Task: estimate the r²SCAN with the coupling to phonons result for In3PtBa (I4mm, No. 107).
Answer: Sommerfeld constant γ from r2SCAN 8.33 mJ/(mol K²)